* Cu2ZnGeTe4 (I-4): r2SCAN lattice constant a 6.023 Å, lattice constant c 11.99 Å, density 5.922 g/cm³, mean distance to the nearest neighbour 2.579 Å; vs experiment: Cu2ZnGeTe4 (stannite, I-42m): density = 6.067 g/cm³ (300 K, X-ray)
* Zr₂N₂O (I4/mmm), +3% biaxial (100) strain at constant perpendicular cell length: evGW0@r2SCAN theoretical smallest direct gap 3.122 eV
* Mn₂InGe (P4/mmm): PET-OMat-S (machine-learned potential) shear modulus (Hill average) 18.30 GPa, Young's modulus (Hill average) 50.95 GPa, elastic constant C11 140.8 GPa, elastic constant C12 62.16 GPa, elastic constant C13 66.88 GPa, elastic constant C33 75.92 GPa
* Ca₆Cd₂N (Fm3̄m), -1% equibiaxial strain in (111): PBEsol density of states within about 0.2 eV of the Fermi level 0.846 states/eV per atom, energy relative to the unstrained cell 1.296 meV/atom, mean in-plane stress, positive in tension -0.775 GPa